Computed values

formula, space group, functional, lattice parameter along the a axis [Å], unit-cell parameter c [Å]
Cu2NiMn, I-4m2, GGA-PBEsol, 3.577, 7.131